Computed values

## baddeleyite (zirconium(IV) oxide), Nb(Zr)-Sc(Zr) associate, charge +1, spin 1/2, about C1 symmetry, nucleus: Nb with 7 O at 1.87 to 2.32 Å, part of the defect, 4.27 Å from the atom with the most spin
PBEsol on HSE06 geometries results
remark: transition-metal guests' couplings missed their lab check; a lower, rearranged state exists
⁹³Nb isotropic hyperfine coupling constant: -1.11 MHz
axial part (A∥ − A_iso)/2 of the niobium-93 hyperfine tensor: -0.09 MHz

## monoclinic hafnium(IV) oxide, Nb(Hf)-V(O) associate, charge -1, spin 1, on the O site with 4 Hf at a mean 2.20 Å, about C1 symmetry, nucleus: Nb with 6 O at 2.12 to 2.26 Å, part of the defect and with the most spin
r2SCAN on HSE06 geometries results
remark: transition-metal guests' couplings missed their lab check; much of the isotropic part may be the PAW potential's error; the PAW potential put a test molecule's isotropic part far off; the orbital term is left out, and may be large; in a test radical the isotropic part was over 25% off the all-electron value
⁹³Nb isotropic hyperfine coupling constant: -160 MHz